Task: estimate the HSE06 ΔSCF on r²SCAN geometries result for an O atom (of a hydroxyl; neighbours Ga at 1.87 Å (which has 4 O), Zn at 2.01 Å (5 O); H at 0.968 Å; 0.97 Å from the defect) at interstitial H (charge -1; as a hydroxyl; nearest metals Ga at 2.4 Å, Zn at 2.5 Å, Ga at 2.6 Å, Zn at 2.6 Å and Zn at 3.0 Å) in reduced-density amorphous InGaZnO4 (ρ = 5.24 g cm⁻³) (remark: a learned potential made the glass; metals trap two of the electrons, and in HSE06 such forms are almost never as stable as charge +1; includes a lasting rearrangement of the glass; without the cell's charged background, about 0.2 eV higher per unit of positive charge).
Answer: core-level O 1s binding-energy shift (relative to its element's mean in the defect-free film) 0.95 eV